We ran MACE-MPA-0 (machine-learned potential) on Zn$_2$InAl$_3$O$_8$ (#166) and found that its min. optical phonon freq. at Γ (imag. as negative) is 128.5 cm⁻¹.